Computed values

According to r2SCAN molecular dynamics, the recoil ejection of SiCl from the surface of initially bare Si(100), with buckled dimers (p(2×2)), then modified (added HCl: 1.7 per nm²) (kick along the outward normal to the group SiCl as a whole, which has 3 Si-Si bonds to the surface and whose Si lies 1.94 Å below the highest atom, 1.18 nm² cell at 0 K, one trajectory after a recoil of 9.443 eV) has a force pulling the SiCl back (at 124 fs) of 0.65 eV/Å and a force pulling the SiCl back (at 168 fs) of 0.27 eV/Å.

According to r2SCAN ΔSCF on r2SCAN+rVV10 geometries, an O atom (bonded to C and Al, and to Ga of the surface) of intact adsorbed AlMe2(OiPr) on bare GaAs(110) (coverage 0.74 per nm²) (remark: not checked against measurements) has a core-level O 1s binding-energy shift (relative to O bonded to C and Al in gaseous AlMe2(OiPr)) of -0.19 eV, an initial-state part of the O 1s shift (relative to O bonded to C and Al in gaseous AlMe2(OiPr)) of 1.88 eV and a final-state (screening) part of the O 1s shift (relative to O bonded to C and Al in gaseous AlMe2(OiPr)) of -2.07 eV.

According to LAK on r2SCAN geometries, an O atom (bonded to 3 Ga; 2.83 Å from the defect) at an O vacancy holding one H (charge +1; as H on metal; the missing O was bonded to 3 Ga; nearest metals Ga at 1.7 Å, Ga at 2.1 Å, Ga at 2.3 Å, Ga at 3.3 Å and Ga at 3.3 Å) in amorphous-phase Ga2O3 (remark: such values missed their lab check; a learned potential made the glass) has a quadrupole coupling C_Q of ¹⁷O of 5.80 MHz.

According to PBEsol ΔSCF on r2SCAN+rVV10 geometries, a surface Hf atom (bonded to 6 O, and to Cl of the adsorbate; 1.1 Å below the adsorbate-free surface's top heavy atom; one of 2 alike) beside intact adsorbed AlCl3 on clean (001) face of HfO2 in the monoclinic phase (adsorbed at an areal density of 0.95/nm²) (remark: its lab check passed, but had no case like this; the surface is metastable, as it has a lower form; at best metastable, as a reacted form is lower; less sure for a transition metal in a compound) has a core-level Hf 4f7/2 binding-energy shift (relative to the substrate's own line) of 0.21 eV.

According to RPBE//rev-vdW-DF2, the reaction AlH2(Me-amd)* → AlH(Me-amd)* + H* on Al/Ru-terminated RuAl(110) (Me-amd: N,N'-dimethylacetamidinate) (remark: the top lies below the separated reactants or products) has an activation barrier from the adsorbed reactant of 0.08 eV and an energy of the transition state relative to the gas-phase reactant of -2.98 eV.

At the r2SCAN ΔSCF on HSE06 geometries level, a Si atom (bonded to 4 O at 1.61 to 1.62 Å; bonded to the added O; 4.7 Å into the amorphous SiO2 from the interface) at interstitial O (charge -1; spin moment 1 μB; 4.1 Å into the amorphous SiO2 from the interface) in a stack of SiO2 on Si(001) under 1.5% biaxial compression (remark: atoms' shifts narrowly missed their lab check; one small model of the interface; the mean of any spin-split line; includes a wider rearrangement of the stack; atoms move off their sites; a lower structure may be missing; the frozen core made Si's shifts 12% too large in test molecules; includes this model's interface dipole; not converged with the cell's size) shows a core-level Si 2p binding-energy shift (relative to the mean line inside the Si without the defect) of 3.88 eV.

According to r2SCAN on HSE06 geometries, the B_Si-Be_Si complex in 4H-carborundum (4H polytype, charge 0, spin 1/2, on the hexagonal site of Si and the hexagonal site of Si, about C1 symmetry, nucleus: C with 1 Be at 1.82 Å and 3 Si at 1.86 to 1.87 Å, with the most spin) (remark: the cell is far too small for this state) has a net spin on the atom (in its Voronoi cell) of 0.073 electrons.

According to BEEF-vdW on rescaled rev-vdW-DF2 geometries, subsurface phosphorus occupying an interstitial position in Al-terminated Al3Ti(110) (1.4 P/nm², most stable site at depth ≤ 2.15 Å) (remark: the same calculation in rev-vdW-DF2 missed its lab check on pure metals; a host atom moved far off its site; metastable, as a structure with a displaced host atom lies over 1 eV lower) has an absorption energy (P taken from gaseous PH3 minus 3/2 H2, negative if exothermic) of 0.88 eV and an energy relative to P on the surface of 1.83 eV.